Computed values

Crystal, Space group, Theory, Electronic density of states at the Fermi level N(E_F) [per eV per atom]
Cu₃RuS₄, I4̄2m, r2SCAN, 0.38
GaSiTe₄, I4̄, r2SCAN+rVV10, 0.96
Mn₃As₂, Cmc2₁, r2SCAN, 0.22
HfMnRhPt, I4̄m2, r2SCAN, 0.44
Ba₅RhAu₂, C2/c, r2SCAN, 0.70
La₄AgGa₁₂, Im3̄m, r2SCAN, 0.35
BaRu6O12, P4/n, r2SCAN, 0.30
ZrIr₄Zn₂Ga, P4/mmm, r2SCAN, 0.18
PbAlIrO₆, P3̄1c, r2SCAN, 0.085
BaAu2SnBi, P21/m, r2SCAN+rVV10, 0.34
WCrNi₁₄, P4/mmm, r2SCAN, 1.15
TbAu₂Al₂, P4/nmm, r2SCAN, 0.40
MgZr₂Pd₂Zn₂, C2/m, r2SCAN, 0.57
CuGa, C2/m, r2SCAN, 0.20
TiPd₄Cu₅, P1̄, r2SCAN, 0.41
ScAu2Al, P63/mmc, r2SCAN, 0.50
V5Mn4Pd, P4/mmm, r2SCAN, 0.74
Ti₃NbMn₂, P4/mmm, r2SCAN, 0.89
Zr2IrCu, Fm-3m, r2SCAN, 0.78
Y₂Ni₃CuSn₄, P4̄m2, r2SCAN, 0.41
PdZn₃, I4/mmm, r2SCAN, 0.27
Mg3AuAl3Ge2, P-62m, r2SCAN, 0.21
SrRh2IrGa4, R-3m, r2SCAN, 0.42
ScZrTi₂Bi₂, I4mm, r2SCAN, 0.52
Y₂In₃Ge, Pmm2, r2SCAN, 0.41
NdTl₃, Pm3̄m, r2SCAN, 0.47
Mg₄PdAg₅, C2/m, r2SCAN, 0.30
Y2MnPt3Ga4, P-4m2, r2SCAN, 0.56
Sr₄Au, Pm3̄m, r2SCAN, 0.71
trigonal platinum dibismuthide, P31m, r2SCAN+rVV10, 0.30
TbFe₂B₂, I4/mmm, r2SCAN, 0.42
Ca3AgAl8, R3m, r2SCAN, 0.47